Simulation summary

Task: estimate the r²SCAN+rVV10 result for the reaction C4H9S* → C4H9* + S* at a full inhibitor layer of butanethiol (bound by BuSH → C4H9S* + H*; 2.5 per nm²) on clean TiC(100) (1.21 nm² cell).
Answer: S-C distance at the transition state (a bond that the reaction breaks) 2.52 Å and lower bound on the transition state's imaginary frequency 283 cm-1

Task: estimate the transition-state theory on optB88-vdW//r²SCAN+rVV10 result for the reaction HfCp2Me2 → Hf(C5H5)2Me* + Me* (HfCp2Me2 = bis(cyclopentadienyl)dimethylhafnium) on bare Cu(111) (0.88 nm² cell, gas at 10 Pa) (remark: r2SCAN+rVV10 missed its lab check on sticking probabilities; an approximate top, which may be no true saddle; an unconfirmed saddle; with estimated vibrations).
Answer: log10 of the rate constant of the reaction from the adsorbed state in s⁻¹ (250 °C) 4.1

Task: estimate the transition-state theory on optB88-vdW//r²SCAN+rVV10 result for the reaction C3H4F3S* → C3H4F3* + S* at a full inhibitor layer of CF3C2H4SH (bound by CF3C2H4SH → C3H4SF3* + ½ H2; 5.9 per nm²) on Mo(110) (clean surface) (1.54 nm² cell) (remark: r2SCAN+rVV10 missed its lab check on layers' densities and losses; the loss may only thin the layer; the product can fall back, so it assumes a further step that takes 1 s; the products may lie far above their lowest places; the top and products are at different molecules of the layer; with estimated vibrations).
Answer: log10 of the net rate per site in s⁻¹, ignoring competing reactions (150 °C) 3.0, log10 of the net rate per site in s⁻¹, ignoring competing reactions (250 °C) 2.4, log10 of the net rate per site in s⁻¹, ignoring competing reactions (350 °C) 2.0 and log10 of the net rate per site in s⁻¹, ignoring competing reactions (450 °C) 1.7

Q: What does r²SCAN+rVV10 give for the reaction O-H* + InMe3 → O-InMe2* + CH4 (InMe3 = trimethylindium) at a full inhibitor layer of aniline (bound by aniline + OH* → C6H6N* + H2O; 4.2 per nm²) on OH-terminated amorphous HfO2 (6.7 OH nm⁻²) (1.19 nm² cell) (remark: not checked against measurements; one patch of a glass that a learned potential made)?
A: The transition-state energy (relative to the separated reactants) is 0.71 eV, the activation barrier (from the adsorbed state) is 1.38 eV, the shift of the transition-state energy by the inhibitor (inhibited less uninhibited surface, each at its best site) is 1.54 eV, the reaction energy (from the separated reactants to the adsorbed products) is -1.06 eV and the reaction energy (from the separated reactants to the separated products) is -1.61 eV.

Task: estimate the transition-state theory on HSE06-D3(BJ)//r²SCAN+rVV10 result for the reaction [C7H5O2]* + Hf(NMe2)4 → NMe2* + [C7H5O2]Hf(NMe2)3 (Hf(NMe2)4 = tetrakis(dimethylamido)hafnium) at a full inhibitor layer of benzoic acid (bound by PhCOOH + NH2* → C7H5O2* + NH3; 4.3 per nm²) on a-Si3N4 with 4.3 NH2/nm² and 4.3 NH/nm² (1.16 nm² cell, gas at 10 Pa) (remark: not checked against measurements; from a constrained structure, not a true saddle; its edge-sharing tetrahedra may be unusually reactive; one patch of a glass that a learned potential made; the final products' energy is unknown; the slab has a lower form; with estimated vibrations).
Answer: log10 of the net rate per site in s⁻¹, ignoring competing reactions (150 °C) -117.9, log10 of the net rate per site in s⁻¹, ignoring competing reactions (250 °C) -96.6 and log10 of the net rate per site in s⁻¹, ignoring competing reactions (350 °C) -82.2

Task: estimate the transition-state theory on rev-vdW-DF2//r²SCAN+rVV10 result for the reaction O-H* + MoF6 → O-MoF5* + HF on GaN(0001), with OH on three in four of the top Ga atoms and H2O on the rest (1.05 nm² cell, gas at 10 Pa) (remark: this method missed its lab check on sticking probabilities; a higher saddle may lie on the way; includes a surface proton's move; the polar slab has an unscreened field; the slab has a lower form).
Answer: Arrhenius activation energy of the reaction from the adsorbed state (250 °C) 0.53 eV and log10 of the rate constant of the reaction from the adsorbed state in s⁻¹ (250 °C) 8.7

Task: estimate the transition-state theory on rev-vdW-DF2//r²SCAN+rVV10 result for the reaction [C6H6N]* + InMe3 → Me* + [C6H6N]InMe2 (InMe3 = trimethylindium) at a full inhibitor layer of aniline (bound by aniline → C6H6N* + ½ H2; 4.5 per nm²) on clean TiN(100) (1.78 nm² cell, gas at 10 Pa) (remark: not checked against measurements; no saddle was found; the products lie above the transition state; with estimated vibrations).
Answer: log10 of the net rate per site in s⁻¹, ignoring competing reactions (150 °C) -16.1, log10 of the net rate per site in s⁻¹, ignoring competing reactions (250 °C) -12.0 and log10 of the net rate per site in s⁻¹, ignoring competing reactions (350 °C) -9.3

Q: What does optB88-vdW//r²SCAN+rVV10 give for the reaction Si-H* + MoCl5 → Si-Cl* + MoHCl4 on Si(100)-2×1 fully covered by H–Si–Si–OH dimers with the same orientation along the row (1.18 nm² cell) (remark: r2SCAN+rVV10 missed its lab check on barriers; a lower path may exist)?
A: The transition-state energy (relative to the separated reactants) is -0.42 eV.

Q: What does transition-state theory on r²SCAN+rVV10 give for the reaction O-H* + HfCl4 → O-HfCl3* + HCl on hydroxylated (0001) face of hexagonal La2O3 at an areal OH density of 10.0 nm⁻² (1.20 nm² cell, gas at 10 Pa) (remark: this method missed its lab check on sticking probabilities; a higher saddle may lie on the way; includes a rearrangement of the surface; other bonds change too; the saddle may be that of another motion; the slab has a lower form; the surface has many forms, and lower ones may exist)?
A: The log10 of the prefactor of the reaction from the adsorbed state in s⁻¹ (250 °C) is 14.7 and the log10 of the rate constant of the reaction from the adsorbed state in s⁻¹ (250 °C) is 1.2.

Q: What does transition-state theory on r²SCAN+rVV10 give for bis(acetylacetonato)dioxomolybdenum adsorbed on a full inhibitor layer of acetic acid (bound by AcOH + OH* → C2H3O2* + H2O; 5.4 per nm²) on amorphous Al2O3 with 7.2 OH per nm² (1.11 nm² cell, gas at 10 Pa) (remark: not checked against measurements; crowded by its periodic images; one patch of a glass that a learned potential made; the reference layer relaxed to a lower form; the slab has a lower form; with estimated vibrations)?
A: The log10 of the equilibrium fractional coverage by the intact molecule, ignoring reactions (250 °C) is -6.0.

Q: What does transition-state theory on r²SCAN+rVV10 give for the reaction Hf(NMe2)4 → Hf(NMe2)3* + NMe2* (Hf(NMe2)4 = tetrakis(dimethylamido)hafnium) at a full inhibitor layer of butanethiol (bound by BuSH → C4H9S* + ½ H2; 6.1 per nm²), less one molecule per cell, on W(110) (clean surface) (1.48 nm² cell, gas at 10 Pa) (remark: not checked against measurements; from a constrained structure, not a true saddle; the reference layer relaxed to a lower form; with estimated vibrations)?
A: The log10 of the prefactor of the reaction from the adsorbed state in s⁻¹ (250 °C) is 8.2 and the log10 of the rate constant of the reaction from the adsorbed state in s⁻¹ (250 °C) is -44.5.

Q: What does transition-state theory on rev-vdW-DF2//r²SCAN+rVV10 give for the reaction CoCp2 → C10H9Co* + H* (by C-H scission; CoCp2 = bis(cyclopentadienyl)cobalt) at a full inhibitor layer of acetylacetone (enol) (bound by Hacac → C5H7O2* + ½ H2; 2.5 per nm²), less one molecule per cell, on Ru(0001) (clean surface) (1.57 nm² cell, gas at 10 Pa) (remark: not checked against measurements; assumes that the H is carried off; with estimated vibrations)?
A: The log10 of the net rate per site in s⁻¹, ignoring competing reactions (150 °C) is 4.3, the log10 of the net rate per site in s⁻¹, ignoring competing reactions (250 °C) is 4.2 and the log10 of the net rate per site in s⁻¹, ignoring competing reactions (350 °C) is 4.2.

Q: What does r²SCAN+rVV10 give for the reaction Mo(C6H6)2 → Mo(C6H6)* + C6H6 on amorphous MoO3 with 4.1 OH per nm² (a model of molybdenum's native oxide) (1.46 nm² cell) (remark: this method missed its lab check on barriers; a higher saddle may lie on the way; a lower path may exist; a structure isn't fully relaxed; from a constrained structure, not a true saddle; its electronic state is in doubt; one patch of a glass that a learned potential made; other bonds change too; the path was followed in a higher electronic state)?
A: The transition-state energy (relative to the separated reactants) is -1.15 eV.

Task: estimate the transition-state theory on r²SCAN+rVV10 result for the reaction Si-H* + Hf(MeCp)2Me(OMe) → Si-Hf(MeCp)2(OMe)* + CH4 (Hf(MeCp)2Me(OMe) = methoxo(methyl)bis(methylcyclopentadienyl)hafnium) on Si-H-terminated α-cristobalite SiO2(101) (4.9 groups/nm²) (1.63 nm² cell, gas at 10 Pa) (remark: this method missed its lab check on sticking probabilities; with estimated vibrations).
Answer: log10 of the prefactor of the reaction from the adsorbed state in s⁻¹ (250 °C) 10.0 and log10 of the rate constant of the reaction from the adsorbed state in s⁻¹ (250 °C) -6.5

Q: What does transition-state theory on HSE06-D3(BJ)//r²SCAN+rVV10 give for the reaction Cl* + Si3H8 → SiH3* + SiH2(SiH3)Cl on Si0.5Ge0.5(100)-(2×1), with one Cl on each dimer atom (1.22 nm² cell, gas at 10 Pa) (remark: r2SCAN+rVV10 missed its lab check on sticking probabilities; a lower path may exist; one random arrangement of the alloy; with estimated vibrations)?
A: The log10 of the rate constant of the reaction from the adsorbed state in s⁻¹ (250 °C) is -6.8.

Task: estimate the r²SCAN+rVV10 result for the reaction CCTBA → C12H9Co2O6* + H* (by C-H scission; CCTBA = dicobalt hexacarbonyl tert-butylacetylene) on Co(0001) (clean surface) (1.47 nm² cell).
Answer: Bader charge of the reacting C atom at the transition state -0.57 e and Bader charge of the reacting H atom at the transition state -0.08 e

Task: estimate the transition-state theory on r²SCAN+rVV10 result for bis(dimethylamino)dimethylsilane adsorbed on Co native oxide surface model: wurtzite CoO(0001), 5.7 OH/nm², all bridging (1.40 nm² cell) (remark: not checked against measurements; includes a rearrangement of the surface).
Answer: Arrhenius activation energy of molecular desorption (250 °C) 1.00 eV, log10 of the prefactor of molecular desorption in s⁻¹ (250 °C) 21.9, log10 of the rate constant of molecular desorption in s⁻¹ (150 °C) 9.9 and log10 of the rate constant of molecular desorption in s⁻¹ (250 °C) 12.2

Task: estimate the transition-state theory on r²SCAN+rVV10 result for the reaction Ru(C5H5)* + H2 → RuH* + CpH on amorphous WO3 with 4.1 OH per nm² (a model of tungsten's native oxide), carrying the product of O-H* + RuCp2 → O-Ru(C5H5)* + CpH (1.46 nm² cell, gas at 10 Pa) (remark: not checked against measurements; one patch of a glass that a learned potential made; the precursor's own reaction is doubtful; with estimated vibrations).
Answer: Arrhenius activation energy of the reaction from the adsorbed state (250 °C) 1.10 eV, log10 of the prefactor of the reaction from the adsorbed state in s⁻¹ (250 °C) 9.8, log10 of the rate constant of the reaction from the adsorbed state in s⁻¹ (250 °C) -0.8, log10 of the reverse rate constant in s⁻¹ (250 °C) 4.9, Arrhenius activation energy of desorption of the gaseous product (250 °C) 3.32 eV and log10 of the prefactor of desorption of the gaseous product in s⁻¹ (250 °C) 18.2

Task: estimate the transition-state theory on optB88-vdW//r²SCAN+rVV10 (no better than guessing on published processes) result for the initial uptake of bis(1-dimethylamino-2-propoxo)copper with no inhibitor on bare TiN(100) substrate compared with an amorphous Si3N4 substrate exposing 4.3 NH2 and 4.3 NH sites per nm² (precursor at 10 Pa) (remark: r2SCAN+rVV10 missed its lab check on sticking probabilities; first steps on ideal surfaces, not a film's selectivity; one patch of a glass that a learned potential made; the slab has a lower form; this approach missed its lab check on selectivity; uptake on TiN(100) may be too high).
Answer: log10 of the uptake rate on TiN(100) over that on Si3N4 (250 °C) 1.5 and log10 of the uptake rate on TiN(100) over that on Si3N4 (350 °C) 1.5

Task: estimate the transition-state theory on optB88-vdW//r²SCAN+rVV10 result for (cyclopentadienyl)tris(dimethylamido)hafnium adsorbed on hydroxylated wurtzite ZnO(0001) (5.6 bridging OH/nm²) (1.08 nm² cell, gas at 10 Pa) (remark: not checked against measurements; a lower, reacted state exists; includes a rearrangement of the surface; the adsorbed molecule has a nearly broken bond; the polar slab has an unscreened field).
Answer: log10 of the equilibrium fractional coverage by the intact molecule, ignoring reactions (250 °C) 0.0

Q: What does transition-state theory on rev-vdW-DF2//r²SCAN+rVV10 give for the reaction O-H* + Ru(EtCp)2 → O-Ru(EtCp)* + EtCpH (Ru(EtCp)2 = bis(ethylcyclopentadienyl)ruthenium) on hydroxylated rutile-type SnO2(110) with 4.7 μ1-OH and 4.7 μ2-OH per nm² (1.29 nm² cell, gas at 10 Pa) (remark: this method missed its lab check on sticking probabilities; sensitive to the slab's thickness)?
A: The log10 of the reaction probability per collision (250 °C) is -15.6.

Task: estimate the rev-vdW-DF2//r²SCAN+rVV10 result for the reaction C6H15O3Si* + H2 → Si(nPr)(OMe)3 + H* at a full inhibitor layer of trimethoxy(propyl)silane (bound by Si(nPr)(OMe)3 → SiC6H15O3* + ½ H2; 1.8 per nm²) on Pt(111) (clean surface) (1.67 nm² cell) (remark: r2SCAN+rVV10 missed its lab check on layers' densities and losses; the saddle may be that of another motion).
Answer: activation barrier (from the adsorbed state) 0.25 eV, transition-state energy (relative to the separated reactants) 0.21 eV and largest barrier from a minimum on the path itself 0.66 eV

Task: estimate the transition-state theory on ωB97M-V//r²SCAN+rVV10 result for the reaction O-[C3H9Si]* + Ru(EtCp)2 → O-Ru(EtCp)* + [C3H9Si]EtCp (Ru(EtCp)2 = bis(ethylcyclopentadienyl)ruthenium) at a full inhibitor layer of (dimethylamino)trimethylsilane (bound by SiMe3(NMe2) + H* → SiC3H9* + C2H7N; 2.5 per nm²), less one molecule per cell, on amorphous Si2N2O substrate exposing 1.7 NH2, 3.4 OH and 3.4 NH sites per square nanometer (1.18 nm² cell, gas at 10 Pa) (remark: not checked against measurements; a higher saddle may lie on the way; from a constrained structure, not a true saddle; its edge-sharing tetrahedra may be unusually reactive; one patch of a glass that a learned potential made; the slab has a lower form; with estimated vibrations).
Answer: log10 of the net rate per site in s⁻¹, ignoring competing reactions (150 °C) -43.0, log10 of the net rate per site in s⁻¹, ignoring competing reactions (250 °C) -35.1 and log10 of the net rate per site in s⁻¹, ignoring competing reactions (350 °C) -29.7